Within PBEsol ΔSCF on r2SCAN+rVV10 geometries, a C atom (bonded to H, 2 C and Ru; one of 4 alike) of intact adsorbed tricarbonyl(1,3-cyclohexadiene)ruthenium on bare Mo(110) surface (surface concentration Γ = 0.89 nm⁻²) (remark: not checked against measurements; a charge-transfer final state, so the main line may lie higher) is found to have a core-level C 1s binding-energy shift (relative to C bonded to H, 2 C and Ru in gaseous Ru(chd)(CO)3, a mean over 4 such atoms, after adding the adsorbate-free surface's work function) of -1.72 eV.
A defect pair of substitutional S and substitutional Sb in Si (charge 0, spin 1/2, about C3v symmetry, nucleus: Sb with 3 Si at 2.54 Å, part of the defect, 3.87 Å from the atom with the most spin) was studied in HSE (remark: the cell is far too small for this state; rough, as it's sensitive to the k-mesh; the isotropic part lacks core polarization), where its ¹²¹Sb principal hyperfine coupling constant of smallest magnitude equals 287 MHz, its ¹²¹Sb principal hyperfine coupling constant of intermediate magnitude equals 287 MHz and its ¹²¹Sb principal hyperfine coupling constant of largest magnitude equals 291 MHz.
Within ωB97M-V/C-PCM//B3LYP-D4, aqueous-phase scission of the zirconium–oxygen bond in Zr(OH)₃-OZr(OH)₃ (a molecular model for ZrO₂) by the F⁻ ion (+1 explicit H₂O, etchant 1 mol/L, metal coordinates the incoming group first) (remark: this method missed its lab check; the change with temperature is unreliable; the metal has fewer neighbors than in many solids, so may react far more easily than its film; the metal may hold too few waters; with so few waters the barrier may be far off; ωB97M-V's barriers on metals are below measured ones; forms with a further bridge, which can be much lower, were left out) is found to have a decadic logarithm of the Eyring–Polanyi rate per bond in s⁻¹ at 80 °C with etchant at 1 mol dm⁻³ of 1.5.
Within r2SCAN on HSE06 geometries, a defect pair of a Ba-for-Hf substitution and a Ti-for-Hf substitution in m-HfO₂ (charge -1, spin 1/2, about C1 symmetry, nucleus: Hf with 7 O at 1.98 to 2.31 Å, 2.23 Å from the atom with the most spin) (remark: this charge is never the stable one) is found to have a net unpaired spin inside the atomic Voronoi polyhedron of -0.012 electrons.
Within r2SCAN+rVV10, a gain peak (mostly the symmetric As-H stretch of AsH2 bonded to Ge) in the infrared difference spectrum (after less before, reacting groups only, field normal to the surface, 20 cm-1 line width) of the step AsH3(g) + H* → AsH2* + H2(g) (at a surface Ge atom) on Ge(111) covered with adsorbed H (slab model with a cell area of 1.2 nm²) (remark: not checked against measurements; the product may have lower forms) is found to have an IR intensity gained per cell (single-line equivalent at equal height) of 2.2 km/mol.
A Ta-for-Al substitution in AlNTi₂ (space group P6₃/mmc) was studied in PBEsol on r2SCAN geometries (remark: not checked against measurements), where its heat of solution of tantalum (references: bulk Ta and bulk Al) equals 1.36 eV.
the reaction CH3NC* → CH3N* + C* on Sc/Si-terminated ScSi(010) (axes c < a < b) was studied in optB88-vdW//rev-vdW-DF2 (remark: the same calculation in rev-vdW-DF2 missed its lab check), where its E_a from the adsorbed reactant equals 1.15 eV.
A Cl atom (bonded to Si, and to Ir of the surface) of intact adsorbed SiMe2Cl2 on Ir(111)-(2×2) with 0.25 ML of O in fcc sites (surface concentration Γ = 0.98 nm⁻²) was studied in PBEsol ΔSCF on r2SCAN+rVV10 geometries (remark: not checked against measurements; at best metastable, as a reacted form is lower), where its core-level Cl 2p3/2 binding-energy shift (relative to Cl bonded to Si in gaseous SiMe2Cl2, after adding the adsorbate-free surface's work function) equals -0.80 eV.
Within r2SCAN with HSE06 band edges, a Ni-for-Nb substitution in ζ-Nb₂O₅ (optimal growth conditions for doping, Ni at -1.73 eV and Nb at -7.36 eV on a chemical-potential scale where the pure elements are 0) (remark: not checked against measurements) is found to have an E_form at the VBM (q = -3) of 9.26 eV and a defect formation energy at mid-gap of 3.16 eV.
A C atom (in C4H12N2Sb; bonded to 3 H and N; one of 4 alike) of the adsorbed product of the step O-H* + Sb(NMe2)3 → O-Sb(NMe2)2* + HNMe2 on low-cristobalite SiO₂ (101) facet terminated by single silanols at 4.9/nm² (surface concentration Γ = 0.61 nm⁻²) was studied in r2SCAN+rVV10 (remark: the product may have lower forms), where its shortest C–H bond equals 1.09 Å, its distance from C to its farthest bonded H neighbor equals 1.10 Å, its d(C–N) equals 1.45 Å and its z − z(top heavy atom of the adsorbate-free surface) equals 1.7 Å.
Within DD-PBE0 on HSE06 geometries, Pb on Ga's site in wurtzite GaN (space group P63mc) (charge 0, spin 1/2, about C3v symmetry, nucleus: Pb with 4 N at 2.23 to 2.25 Å, part of the defect, 2.25 Å from the atom with the most spin) is found to have a net unpaired spin inside the atomic Voronoi polyhedron of 0.188 electrons.
Within HSE, a defect pair of a Ga-for-Hf substitution and a Ta-for-Hf substitution in ordered Hf₀.₅Zr₀.₅O₂ (space group Pc) (polar orthorhombic phase, Hf and Zr in alternate (001) planes, charge -1, spin 1/2, about C1 symmetry, nucleus: Zr with 7 O at 2.08 to 2.29 Å, 3.39 Å from the atom with the most spin) (remark: hardly checked against measurements for such a metal; the isotropic part is numerically unsure by about 3 MHz; the isotropic part lacks core polarization) is found to have an isotropic ⁹¹Zr HFCC of -7.15 MHz.